DFT (r2SCAN) predicts that Y4SnGeN2 in P-6m2 has an electrons per atom (filled shells, Ge 4s) of 1.5, a band centre from the Fermi level (filled shells, Ge 4s) of -8.25 eV, an electrons per atom (filled shells, Ge 4p) of 2.9, a band centre from the Fermi level (filled shells, Ge 4p) of -2.06 eV, an electrons per atom (filled shells, N 2p) of 4.1 and a band centre from the Fermi level (filled shells, N 2p) of -3.74 eV.
DFT (r2SCAN) predicts that Ti6NbMo2 in P-3m1 has a states at the Fermi level of 1.01 per eV per atom.